{"compound": "an extra W atom in amorphous LaAlO3", "system": "mean over cells' lowest sites", "method": "PBEsol on r2SCAN geometries", "remark": "not checked against measurements; a learned potential made the glass", "transition level above valence band (+6/+4) [eV]": 1.77, "transition level above valence band (+4/+3) [eV]": 2.25, "transition level above valence band (+3/+2) [eV]": 2.69, "transition level above valence band (+2/0) [eV]": 2.75}
{"compound": "amorphous In-Ga-Zn oxide (In:Ga:Zn = 2:1:2)", "system": "O atom (bonded to 1 In and 3 Zn; 2.96 Å from the defect) at two interstitial H from a split H2 (charge 0; as one H on metal and a hydroxyl; the metals nearest to either H are Zn at 1.6 Å, In at 2.7 Å, In at 2.8 Å, Zn at 2.8 Å and In at 3.1 Å)", "method": "HSE06 on r2SCAN geometries", "remark": "such values missed their lab check; a learned potential made the glass; the sign means little, as η is near 1", "quadrupole coupling C_Q of ¹⁷O [MHz]": -3.49}
{"compound": "gas-phase protonolysis Al(CH3CH(CH3)O)(CH3)2 + CH3SH → Al(CH3S)(CH3)2 + CH3CH(CH3)OH", "method": "PW6B95-D3(BJ)//ωB97X-D3(BJ)", "reaction enthalpy at 298 K [kJ/mol]": 31.6}
{"compound": "regular Si-Ge bond near the interface of SiO2 on Ge(001)", "system": "0.2 Å into the amorphous SiO2 from interface 2, total charge 0, reaction: Si-Ge + H2O → Si-OH + H-Ge", "method": "r2SCAN + transition-state theory with a kT/h prefactor", "remark": "one path at one site in one model; not checked against measurements", "log10 of the zero-point-corrected forward rate per second (at 125 °C)": 2.0, "log10 of the zero-point-corrected forward rate per second (at 400 °C)": 6.7, "log10 of the zero-point-corrected reverse rate per second (at 125 °C)": 0.2, "log10 of the zero-point-corrected reverse rate per second (at 400 °C)": 5.6}
{"compound": "the gas-phase dissociative electron attachment e⁻ + CoFCl(tmeda) → CoFCl⁻ + tmeda", "system": "tmeda: tetramethylethylenediamine", "method": "ωB97M-V//ωB97X-D3(BJ)", "remark": "not checked against measurements", "thermochemical threshold energy at 0 K [eV]": 0.01}
{"compound": "ordered Hf0.5Zr0.5O2", "space_group": "Pc, #7", "system": "S at the O position, 2Hf+1Zr-coordinated O site (mean 2.11 Å), net spin polarization 1 μB in the +3 charge state and 0 μB in the +2 charge state, +3 state taken in its metastable configuration", "method": "r2SCAN + one-dimensional multiphonon theory with HSE06 coupling", "remark": "one charge is never the lowest (negative U); one charge would lose its carrier to a band; the host also self-traps holes; from an extrapolated curve; such values missed their lab check badly, and real capture can be far faster", "direct multiphonon capture cross-section at 300 K (hole capture at charge +2) [cm²]": 3.4e-23}
{"compound": "rhodium aluminide (RhAl)", "space_group": "Pm-3m, #221", "system": "Nb at the Al position, element-rich limits at μi = μi(pure element) or where a vacancy formation energy reaches zero, other compounds neglected", "method": "PBEsol on r2SCAN geometries", "remark": "not checked against measurements", "solution energy (Rh-rich, Nb from bulk Nb) [eV]": -0.03, "solution energy (Al-rich, Nb from bulk Nb) [eV]": 1.91}
{"compound": "In-Ga-Zn oxide (amorphous, 1:4:1 metal atomic ratio)", "system": "11 O atoms (those within 4 Å of the defect) at interstitial H (charge -1; as H on metal; nearest metals Ga at 1.7 Å, Ga at 1.8 Å, Ga at 2.6 Å, Zn at 2.7 Å and In at 3.1 Å)", "method": "DFT-r2SCAN", "remark": "not checked against measurements; a learned potential made the glass; usually not the lowest form at this charge; without the cell's charged background, about 0.2 eV higher per unit of positive charge", "mean initial-state O 1s binding-energy shift (relative to the same atoms without the defect) [eV]": -0.09}
{"compound": "CH4 adsorbed on bare 4H-SiC(11-20)", "system": "undissociated, 0.93 molecules/nm²", "method": "r2SCAN+rVV10", "deformation energy of the surface [eV]": 0.01, "deformation energy of the adsorbate [eV]": 0.03, "interaction energy of the deformed adsorbate and surface [eV]": -0.26, "nonlocal dispersion term of the adsorption energy [eV]": -0.13, "zero-point energy change on adsorption [eV]": 0.02, "highest harmonic wavenumber of the adsorbate [cm-1]": 3166}
{"compound": "*Si2H6 + *Cl → *SiH3SiH2 + *HCl on the mixed Si/Ti-terminated Ti5Si3(0001) surface", "method": "harmonic transition-state theory on RPBE//rev-vdW-DF2", "remark": "the program warned about an electronic state; a much lower path may exist", "log10 of the forward rate constant in s⁻¹ (200 °C, per site at unit coverages)": -19.4, "log10 of the forward rate constant in s⁻¹ (300 °C, per site at unit coverages)": -13.6, "log10 of the forward rate constant in s⁻¹ (400 °C, per site at unit coverages)": -9.5, "log10 of the backward rate constant in s⁻¹ (300 °C, per site at unit coverages)": 5.2}
{"compound": "adsorbed CH3N → adsorbed CH2N + adsorbed H on η2-CuAl(001) with Al/Cu termination, lattice axes labelled so that b < c < a", "method": "optB88-vdW//rev-vdW-DF2", "remark": "not checked against measurements", "reaction energy (each species adsorbed separately) [eV]": 0.18}
{"compound": "(2×2) adatom and rest-atom reconstruction of bare Si(111)", "system": "Cl atom (bonded to Si of the surface) of reacted MoO2Cl2 (split into ClMoO2 (on Si) and Cl (on Si)), coverage 0.65 × 10¹⁴ cm⁻²", "method": "r2SCAN on r2SCAN+rVV10 geometries", "remark": "the real surface's full reconstruction is left out; other products may be lower; less sure, as electrons probably drifted into a level that the hole pulls down", "Bader charge of Cl (with the core hole, counting its charge) [e]": -0.04, "adsorbate's gain of Bader electrons with the core hole (which overstates the charge transfer)": 0.25}